First-principles data

With r2SCAN+rVV10, we obtain for nickel gallium telluride (Ni$_3$GaTe$_2$) in P6$_3$/mmc, #194 a states at the Fermi level of 0.61 per eV per atom. With r²SCAN, we obtain for intermetallic Sc$_3$Ni$_3$Zn in Cmcm, #63 a states at the Fermi level of 0.56 per eV per atom. Calculations on platinum zinc germanide (PtZnGe) in F$\bar{4}$3m, #216 with r²SCAN yield a states at the Fermi level of 0.39 per eV per atom. Calculations on hafnium titanium selenide (HfTi$_2$Se$_4$) in C2/m, #12 with r²SCAN yield a states at the Fermi level of 0.35 per eV per atom. With r²SCAN, we obtain for SrPd4Al6 in P-6m2 a states at the Fermi level of 0.29 per eV per atom. With r2SCAN+rVV10, we obtain for hafnium telluride (Hf$_2$Te$_3$) in C2/m, #12 a states at the Fermi level of 0.39 per eV per atom. With r²SCAN, we obtain for lithium neptunium hafnium sulfide (LiNpHfS$_4$) in Imma, #74 a states at the Fermi level of 0.038 per eV per atom. Calculations on intermetallic Mg$_3$Zn$_2$Sn in P4/mmm, #123 with r²SCAN yield a states at the Fermi level of 0.35 per eV per atom. With r²SCAN, we obtain for Tm5Os4Ge10 in P4/mbm a states at the Fermi level of 0.48 per eV per atom. With r²SCAN, we obtain for intermetallic CaPd$_2$Ga in R$\bar{3}$m, #166 a states at the Fermi level of 0.44 per eV per atom. Calculations on intermetallic Mg$_2$Pt$_2$Zn$_3$ in C2/m, #12 with r²SCAN yield a states at the Fermi level of 0.22 per eV per atom. With r²SCAN, we obtain for intermetallic Mg$_3$Ag$_4$Al in I4/mmm, #139 a states at the Fermi level of 0.21 per eV per atom. Calculations on intermetallic CaCuSn$_2$ in Cmcm, #63 with r²SCAN yield a states at the Fermi level of 0.27 per eV per atom. Calculations on intermetallic Cu$_2$TiSn in Pmmn, #59 with r²SCAN yield a states at the Fermi level of 0.60 per eV per atom. Calculations on cubic SiP$_2$ with r²SCAN yield a states at the Fermi level of 0.12 per eV per atom. With r²SCAN, we obtain for intermetallic MnNi$_3$Ga$_2$ in P4/mmm, #123 a states at the Fermi level of 0.47 per eV per atom.